Computed values

formula & symmetry & system & measured & method & remark & result \\
\hline
FePtGe$_2$ & Pmc2$_1$ & - & - & r2SCAN meta-GGA & - & formation energy from the elements -0.2 eV per atom \\
TaMnSi$_2$ & Cmmm & - & - & PET-OMat, harmonic, on a structure that the potential relaxed and DFT didn't & - & wavenumber of the lowest-lying q = 0 optical phonon computed with an ML potential (negative for an unstable mode) 80 cm-1; highest zone-centre mode wavenumber from an ML force field neglecting LO/TO splitting 482 cm-1; lowest cell-doubling zone-boundary phonon frequency (MLIP, imaginary modes shown as negative) 62 cm-1; MLIP minimum phonon frequency ω$_{min}$ (negative if imaginary, otherwise 0) 0 cm-1; upper limit of the phonon spectrum predicted by an ML potential 482 cm-1; mean phonon frequency ⟨ω⟩ (MLIP) 255 cm-1 \\
Sr$_3$RuO$_5$ & C2/c & - & - & r2SCAN meta-GGA & - & mean atomic volume 15 Å³ per atom \\
TiMn$_3$RuP$_4$ & P2$_1$/m & - & - & r2SCAN+rVV10 & the magnetic order is undecided & net magnetization 0.0 μ_B/atom \\
ClF5 & I4 & - & - & diffusion Monte Carlo on cohesion (with LDA's fixed nodes, against r2SCAN) & - & DMC correction to the cohesive energy -0.31 eV per atom \\
Ni$_2$VO$_4$ & Cmmm & - & - & r2SCAN+U & - & formation energy from the elements -1.7 eV per atom \\
Mn$_2$AlGe$_2$ & P6$_3$/mmc & - & - & r2SCAN meta-GGA & - & volumetric mass density 6.07 g cm⁻³; formation energy ΔE$_{cp}$ relative to the most competing phases 227 meV atom⁻¹; cohesive energy 3.53 eV per atom; electronic density of states at the Fermi level N(E$_F$) 0.52 per eV per atom \\
Bi$_2$Mg$_{10}$Te$_7$ & Imm2 & light: 520, lifetime: 1, gap: HSE06, bands: semilocal & - & HSE06, with r2SCAN's spin-orbit correction & - & calculated absorber band gap in the cell 1.81 eV \\
HfAgSn$_2$ & C2 & - & - & r2SCAN meta-GGA & - & volumetric mass density 10.24 g cm⁻³; formation energy ΔE$_{cp}$ relative to the most competing phases 38 meV atom⁻¹; electronic density of states at the Fermi level N(E$_F$) 0.37 per eV per atom \\
Cs$_2$CaMgMn$_2$Bi$_4$ & P4$_2$/mcm & - & - & r2SCAN meta-GGA & - & mean atomic volume 37 Å³ per atom \\
ordered In$_{0.5}$Al$_{0.5}$SiS$_3$ & R3 & - & - & HSE06 hybrid DFT & - & calculated direct gap E$_g$^dir 3.11 eV \\
SmTc$_3$B$_2$ & P6/mmm & - & - & r2SCAN meta-GGA & 4f moments left out & highest magnetic moment on any atom 0.58 Bohr magnetons; μ$_{0M}$ 0.00 T; modulus of the electron spin polarization P(E$_F$) 0.00 %; energy change from FM to the most stable non-FM ordering -21 meV per magnetic atom \\
AgTaSb$_2$Te$_6$ & Cm & - & - & r2SCAN+rVV10 & - & net magnetization 0.0 μ_B/atom \\
MnTiO(PO$_4$) & C2/c & - & - & r2SCAN+U & - & maximal altermagnetic spin-splitting energy 0.04 eV; average altermagnetic (AM) splitting of opposite-spin bands 0.012 eV; E(lowest non-altermagnetic order) − E(lowest altermagnetic order) 1.5 meV per magnetic atom \\
Zr2GeN4 & Pmma & - & - & HSE06 hybrid DFT & - & calculated electronic band gap 0.0 eV \\
monocalcium gallate & Fd$\bar{3}$m & - & - & r2SCAN meta-GGA & - & calculated direct gap E$_g$^dir 3.59 eV \\
ZnTiSb$_2$O$_6$ & I$\bar{4}$2d & - & - & r2SCAN+rVV10 & - & net magnetization 0.0 μ_B/atom \\
Sr3AuPO2 & P4mm & - & - & r2SCAN meta-GGA & - & formation energy from the elements -1.9 eV per atom \\
ScMnSi & Pnma & - & - & r2SCAN meta-GGA & - & mean atomic volume 17 Å³ per atom \\
Fe$_3$Co$_4$Al & P4/mbm & - & - & r2SCAN meta-GGA & - & mean atomic volume 11 Å³ per atom \\
Nb$_{15}$Al$_3$Sn$_2$(210) slab & P4$_2$/m & - & - & r2SCAN meta-GGA & - & γ$_{surf}$ 2.2 J/m2 \\
rutile VO2 & P42/mnm & - & formation enthalpy = -713 kJ/mol (tetragonal) & r2SCAN meta-GGA & - & formation energy from the elements -2.6 eV per atom \\
BiTiO3 & P-1 & - & - & r2SCAN+U+rVV10 & - & volumetric mass density 7.25 g cm⁻³; formation energy ΔE$_{cp}$ relative to the most competing phases 40 meV atom⁻¹; electronic density of states at the Fermi level N(E$_F$) 0.04 per eV per atom \\
K4MnGa3O8(OH)4 & P1 & - & - & r2SCAN meta-GGA & - & bulk modulus K 32 GPa \\
Mg2TaO4 & Immm & - & - & r2SCAN meta-GGA & - & formation energy from the elements -2.7 eV per atom \\
Ni$_4$Pd$_{13}$Sn$_3$ & Pmm2 & - & - & r2SCAN meta-GGA & - & calculated electronic band gap 0.0 eV \\
Ni$_3$CuGe$_3$Si & Pm & - & - & r2SCAN+rVV10 & - & net magnetization 0.0 μ_B/atom \\
SrMgFe$_2$ & I4/mmm & - & - & r2SCAN meta-GGA & - & highest magnetic moment on any atom 2.96 Bohr magnetons; μ$_{0M}$ 0.00 T; modulus of the electron spin polarization P(E$_F$) 0.00 %; energy change from FM to the most stable non-FM ordering -9 meV per magnetic atom \\
Ta$_6$ReAu(221) slab & Pm$\bar{3}$ & - & - & r2SCAN meta-GGA & - & vacuum work function 3.9 eV \\
BaIn2ZrSe6 & C2/m & - & - & r2SCAN meta-GGA & - & calculated direct gap E$_g$^dir 1.27 eV \\
FeRhAl$_2$ & P4/mmm & - & - & r2SCAN meta-GGA & - & highest magnetic moment on any atom 2.08 Bohr magnetons; μ$_{0M}$ 0.00 T; modulus of the electron spin polarization P(E$_F$) 0.00 %; energy change from FM to the most stable non-FM ordering -5 meV per magnetic atom \\
Co$_3$Si$_4$O$_{10}$F$_2$ & P$\bar{1}$ & - & - & r2SCAN+U+rVV10 & - & shear modulus G 28 GPa; E 75 GPa \\